Computed values

When C12H28Cd3N30O2 (C2) is calculated with r²SCAN+rVV10 shifted to the HSE06 gap, the threshold energy for direct absorption of 1 per micrometer is 4.52 eV, the calculated onset energy in excess of the band gap E_g is 0.29 eV, the threshold energy for direct absorption of 10 per micrometer is 5.78 eV, the direct absorption coefficient at 589 nm is 0.00 per μm and the ideal solar cell efficiency for a 0.5 μm thick absorber with direct absorption only is 0.0 %.
When Sc3Ru (Pnma) is calculated with r2SCAN meta-GGA, the lightness (L*) is 77, the color coordinate a* is -1, the CIELAB b* is -1 and the metric chroma C*_ab is 1.
We ran r2SCAN meta-GGA on Y3SnS2 (P-3m1) and found that its R at λ = 450 nm is 33 %, its R at λ = 550 nm is 40 %, its R at λ = 633 nm is 46 % and its R at λ = 650 nm is 49 %.
We ran r2SCAN meta-GGA on Ba2IrCuAl4 (Amm2) and found that its single-crystal elastic constant C44 is 18.2 GPa, its single-crystal elastic constant C55 is 23.8 GPa and its single-crystal elastic constant C66 is 56.8 GPa.